KLaTi2O6 (Amm2), on the lattice of KLaZr2O6 by SCAN => effective mass of electrons 1.90 m_0
Pt2AgCu3 (P4/mmm) by PBEsol => lowest ω_opt(Γ) (< 0 if imaginary) 67.49 cm-1